formula	method	size of the imaginary frequency along the reaction coordinate at the transition state [cm⁻¹]	r‡(O···H), breaking [angstrom]	r‡(Zr···Cl), breaking [angstrom]	internuclear distance of the partially formed Cl-H bond in the activated complex [angstrom]	internuclear distance of the partially formed Zr-O bond in the activated complex [angstrom]
the gas-phase reaction ZrCp2Cl2 + H2O → ZrCp2Cl(OH) + HCl	PBE0-D3(BJ)	86	1.078	3.569	1.709	2.177